Formula	Space group	Case	Functional	Remark	κph at T = 200 K [W/(m K)]	κph at T = 400 K [W/(m K)]	κph at T = 600 K [W/(m K)]
C	Fd-3m	W on C's site, charge +1, 1 unpaired electron, no free-carrier scattering, 1e20 defects/cm³	r²SCAN + T-matrix and Boltzmann transport	this method missed its lab check on dopants that give free carriers; leaves out scattering by the defect's spin or reorientation; rough, as its electronic state depends on the k-points; the force constants are rough	342	327	322
ZB indium(III) phosphide	-	hydrogen in an interstitial position, defect charge +1, concentration 1e20 cm⁻³, carrier-phonon scattering not included	r²SCAN + T-matrix and Boltzmann transport	this method missed its lab check on dopants that give free carriers; the defect's scattering is probably a little low; rough, as an atom is too loosely held to be harmonic	28.9	17.1	12.0
α-aluminium oxide	R-3c, rhombohedral	gallium substitutional on aluminum, charge state -2, off-center Ga, free-carrier scattering neglected, defect concentration 1×10²⁰ cm⁻³, directionally averaged	r²SCAN + T-matrix and Boltzmann transport	this method missed its lab check on dopants that give free carriers; the defect's scattering is probably a little low; may not be converged in the phonon mesh	42.3	20.2	14.1
4H-SiC	P63mc	Cu on Si's site, 4H polytype, hexagonal (h) Si site, neutral, 3 unpaired electrons, 1e20 defects/cm³, averaged over directions	HSE06 (partly with r²SCAN force constants) + T-matrix and Boltzmann transport	the same calculation in r2SCAN missed its lab check; leaves out scattering by the defect's spin or reorientation; from a small supercell, whose images affect the defect strongly	347	148	101
cubic indium sesquioxide	-	copper substitutional on indium, In site with S6 symmetry, neutral charge state, 2 unpaired electrons, defect concentration 1×10²⁰ cm⁻³	PBEsol (partly with r²SCAN force constants) + T-matrix and Boltzmann transport	the same calculation in r2SCAN missed its lab check; leaves out scattering by the defect's spin or reorientation	20.6	8.92	5.95
rutile germanium oxide	P42/mnm, tetragonal	arsenic substitutional on germanium, q = +1, defect density 1×10²⁰ cm⁻³, without phonon-carrier scattering, orientational average	HSE06 (partly with r²SCAN force constants) + T-matrix and Boltzmann transport	the same calculation in r2SCAN missed its lab check on dopants that give free carriers; the defect's scattering is probably a little low; the change in the bonds probably reaches beyond the atoms calculated	88.1	35.3	22.3
wurtzite aluminium nitride	-	arsenic substitutional on aluminum, q = +2, defect density 1×10²⁰ cm⁻³, without phonon-carrier scattering, orientational average	r²SCAN + T-matrix and Boltzmann transport	this method missed its lab check on dopants that give free carriers; the defect's scattering is probably a little low	277	136	93.6
IGZO	R3m, rhombohedral	hydrogen substitutional on oxygen, 1 × 10²⁰ cm⁻³ defects of charge +1 on oxygen sites surrounded by 1 Ga and 3 Zn, ordered structural model, phonon scattering by carriers ignored, mean over crystal directions	PBEsol (partly with r²SCAN force constants) + T-matrix and Boltzmann transport	the same calculation in r2SCAN missed its lab check on dopants that give free carriers; the defect's scattering is probably a little low; the real, disordered material conducts heat much less well	31.5	14.0	9.07
β-trisilicon tetranitride	-	scandium substitutional on silicon, q = -1, defect density 1×10²⁰ cm⁻³, without phonon-carrier scattering, orientational average	r²SCAN + T-matrix and Boltzmann transport	this method missed its lab check on dopants that give free carriers; the defect's scattering is probably a little low; this method makes the pure crystal's conductivity far too high	114	64.0	46.4
rutile SnO2	P42/mnm	W on Sn's site, charge +2, no free-carrier scattering, 1e20 defects/cm³, averaged over directions	HSE06 (partly with r²SCAN force constants) + T-matrix and Boltzmann transport	the same calculation in r2SCAN missed its lab check on dopants that give free carriers; the defect's scattering is probably a little low; the change in the bonds probably reaches beyond the atoms calculated	47.7	25.1	17.2
gallium(III) antimonide-I	-	indium substitutional on gallium, with 1 × 10²⁰ cm⁻³ of charge-neutral defects	r²SCAN + T-matrix and Boltzmann transport	this method missed its lab check	38.4	19.8	12.9
AlSb	F-43m	In on Al's site, neutral, 1e20 defects/cm³	PBEsol (partly with r²SCAN force constants) + T-matrix and Boltzmann transport	the same calculation in r2SCAN missed its lab check	34.1	18.2	12.2
magnesia	Fm-3m, cubic	boron in an interstitial position, defect charge +3, concentration 1e20 cm⁻³, carrier-phonon scattering not included	r²SCAN + T-matrix and Boltzmann transport	this method missed its lab check on dopants that give free carriers; the defect's scattering is probably a little low	51.0	27.9	19.2
boron nitride	F-43m, cubic	oxygen in an interstitial position, charge state +1, 1 unpaired electron, free-carrier scattering neglected, defect concentration 1 × 10²⁰ cm⁻³	HSE06 (partly with r²SCAN force constants) + T-matrix and Boltzmann transport	the same calculation in r2SCAN missed its lab check on dopants that give free carriers; the defect's scattering is probably a little low; leaves out scattering by the defect's spin or reorientation; from a small supercell, whose images affect the defect strongly	959	374	295
diamond-cubic germanium	-	substitutional molybdenum impurity, neutral charge state, spin moment 2 μB, defect density 1×10²⁰ cm⁻³	PBEsol (partly with r²SCAN force constants) + T-matrix and Boltzmann transport	the same calculation in r2SCAN missed its lab check; leaves out scattering by the defect's spin or reorientation; from a small supercell, whose images affect the defect strongly; the host's gap nearly or wholly closes in this functional	44.3	24.3	16.6
zinc-blende GaAs	F-43m	interstitial Al, charge +1, no free-carrier scattering, 1e20 defects/cm³	HSE06 (partly with r²SCAN force constants) + T-matrix and Boltzmann transport	the same calculation in r2SCAN missed its lab check on dopants that give free carriers; the defect's scattering is probably a little low	34.5	19.7	14.0
cubic boron monoarsenide	-	carbon substitutional on arsenic, defect charge -1, concentration 1e20 cm⁻³, carrier-phonon scattering not included	r²SCAN + T-matrix and Boltzmann transport	this method missed its lab check on dopants that give free carriers	298	180	140
beta-gallia	C2/m, monoclinic	indium substitutional on gallium, octahedral Ga position, charge q = 0, defect density 1e20 cm⁻³, isotropic average	r²SCAN + T-matrix and Boltzmann transport	this method missed its lab check	27.1	12.5	8.20
zinc blende aluminium phosphide	F-43m, cubic	nitrogen substitutional on phosphorus, with 1 × 10²⁰ cm⁻³ of charge-neutral defects	PBEsol (partly with r²SCAN force constants) + T-matrix and Boltzmann transport	the same calculation in r2SCAN missed its lab check	97.6	44.8	29.1
zinc-blende BP	F-43m	interstitial H, charge -1, no free-carrier scattering, 1e20 defects/cm³	PBEsol (partly with r²SCAN force constants) + T-matrix and Boltzmann transport	the same calculation in r2SCAN missed its lab check on dopants that give free carriers; from a small supercell, whose images affect the defect strongly	570	227	148
α-gallium(III) nitride	-	gadolinium substitutional on gallium, charge state 0, defect concentration 1×10²⁰ cm⁻³, orientational average	r²SCAN + T-matrix and Boltzmann transport	this method missed its lab check	129	79.3	59.1
cubic indium(III) arsenide	F-43m, cubic	phosphorus substitutional on indium, defect charge +2, concentration 1e20 cm⁻³, carrier-phonon scattering not included	HSE06 (partly with r²SCAN force constants) + T-matrix and Boltzmann transport	the same calculation in r2SCAN missed its lab check on dopants that give free carriers; the defect's scattering is probably a little low	26.4	14.0	9.22